Simulation summary

We ran hybrid DFT (HSE06) on Mg2NiPdO6 [R3] and found that its directionally averaged hole effective mass (harmonic mean) is 4.028 m_e and its E_mix (ref. MgNiO3 and MgPdO3, both R-3) is 8.650 meV per atom. When the (10-10) surface of Cd5ZnSe6 [P31m] (12.8 Å film) is calculated with EV93, the electron affinity (EA) is 3.65 eV. We ran mBEEF on Mo replacing Ti in δ′-Ti2N (sublattice concentration 1/20) and found that its DOS near E_F (about ±0.4 eV) is 0.494 states/eV per atom. In the lab, undoped NiMoO4 (C2/m) shows a band gap of 2.2 eV. When Nb replacing Mo (site 1 of 2) in α-NiMoO4 (sublattice concentration 1/4) is calculated with DFT (r2SCAN), the calculated largest spacing between adjacent energy levels near the Fermi level is 1.680 eV and the calculated E_LUMO − E_HOMO is 0.000 eV. When a neutral vacant Pt site (next to 6 Te) in Pt5Se6Te4 [P-1] (30-site supercell) is calculated with r2SCAN+SOC, the DOS near E_F (about ±0.4 eV) is 0.316 states/eV per atom. When neutral interstitial Ge in Sc4GeCBi [P21/m] (28-site supercell) is calculated with MS-B86bl, the DOS near E_F (about ±0.4 eV) is 0.472 states/eV per atom. When Fe substituting for Ti in half-Heusler TiPtGe [F-43m] (1 in 8) is calculated with DFT (PBEsol), the calculated largest spacing between adjacent energy levels near the Fermi level is 0.323 eV and the calculated E_LUMO − E_HOMO is 0.000 eV. When the (111) surface of L12 Fe3Ni [Pm-3m] (8.0 Å film) is calculated with EAM (force field), the surface formation energy is 1.40 J m-2. We ran sX-LDA on CdIn2O4 [I41/amd] and found that its calculated largest spacing between adjacent energy levels near the Fermi level is 2.299 eV and its calculated E_LUMO − E_HOMO is 2.299 eV. We ran hybrid DFT (HSE06) on the (110) surface of NbV5W4 [P4/mmm] (8.6 Å film) and found that its calculated VBM–CBM gap is 0.00 eV. We ran PET-OMat-S (machine-learned potential) on a neutral vacant Sb site in BaMg2Sb2 [I4/mmm] (supercell size: 45 atoms, reference: pure elements) and found that its defect formation energy is 2.16 eV. We ran PET-OMAD-S (machine-learned potential) on Ba4Mg4Ag4AlGa3 [R3m] and found that its G_VRH is 14.15 GPa, its Hill-averaged Young's modulus is 37.13 GPa, its stiffness matrix element C11 is 73.46 GPa, its stiffness matrix element C12 is 28.62 GPa, its stiffness matrix element C13 is 15.25 GPa and its stiffness matrix element C33 is 44.46 GPa. When Au4In [I4/m] is calculated with PET-OMat-S (machine-learned potential), the ΔE_f is -0.11 eV per atom. When Br replacing Te in Ag2In2Se3Te [C2] (sublattice concentration 1/4) is calculated with PET-OMat-S (machine-learned potential), the substitution energy E_sub is -0.32 eV. We ran HISS+SOC on YGeS(100) surface [P4/nmm] (slab thickness = 11.2 Å) and found that its calculated VBM–CBM gap is 0.00 eV. When a neutral vacant Hf site in a sheet of HfZrS4 (supercell size: 24 atoms, reference: pure elements) is calculated with PET-OMat-S (machine-learned potential), the defect formation energy is 7.12 eV. We ran r2SCAN+D3(BJ) on a neutral Li interstitial in Cu4TiTe4 [I-42m] (supercell size: 36 atoms, reference: pure elements) and found that its defect formation energy is -0.45 eV. When In replacing Cd (site 4 of 5) in Cd5ZnSTe5 [P3m1] (sublattice concentration 1/15) is calculated with DFT (r2SCAN), the lattice parameter along the a axis is 4.519 Å, the unit-cell edge length c is 22.16 Å, the ⟨d⟩ from the doped site to its 4 NNs is 2.821 Å and the ΔV/V (per-atom volumes) is 0.849 %. When a sheet of La2PbI2 [P-3m1] (1-layer-thick film) is calculated with DFT-LDA, the electron affinity (EA) is 4.53 eV. We ran HSE06+D3(BJ) on a sheet of HfVSnS6 [Cm] (1 layer) and found that its electron affinity (EA) is 5.78 eV. When the (010) surface of BaSrCrO4 [P21/m] (5.8 Å film) is calculated with r2SCAN+rVV10, the magnetic moment is 0.29 μ_B/atom. When TaRhZn2 [Cmm2] is calculated with PET-MAD-S 1.6 (machine-learned potential) (remark: doubtful: it relaxed to a cell whose proportions differ from the given one's by over 8%), the average volume per atom is 14.8 Å³ per atom. When the (010) surface of Nb2WMo3 [Cmmm] (20.2 Å film) is calculated with HISS, the vacuum work function is 4.72 eV. We ran N12 on WCoPt2 [I4/mmm] and found that its DOS near E_F (about ±0.4 eV) is 1.129 states/eV per atom, its spin polarisation of the electronic states near the Fermi level is -17.12 % and its largest local spin magnetic moment μ_spin is 0.346 μ_B. We ran hybrid DFT (HSE06) on Ta2CuPtPd12 [I4/mmm] and found that its calculated VBM–CBM gap is 0.00 eV. We ran hybrid DFT (HSE06) on Na2HgSe2(100) surface [I4/mmm] (slab thickness = 10.6 Å) and found that its calculated E_g (direct) is 1.152 eV. When the (100) surface of B2NP [Pmn21] (12.9 Å film) is calculated with hybrid DFT (HSE06), the electron affinity (EA) is 3.56 eV. We ran r2SCAN+SOC on a neutral Te-on-Ge antisite in Y3GeTe2 [P-3m1] (24-atom cell, from the pure elements) and found that its defect formation energy is -0.72 eV. We ran optB88-vdW on TiNb2(100) surface [I4/mmm] (slab thickness = 11.4 Å) (remark: doubtful: it includes the strain energy of another functional's geometry) and found that its surface formation energy is 2.21 J m-2. When Hf3SiO8 [Immm] is calculated with DFT (PBEsol), the average electron effective mass is 0.79 m_e. We ran PBEsol+D3(BJ) on K3GaH6 [Fm-3m] and found that its ΔE_f is -0.16 eV per atom. When In substituting for Sb (3-fold site) in Sb2AsS2 [C2/m] (1 in 12) is calculated with r2SCAN+D3(BJ), the substitution energy E_sub is 0.15 eV.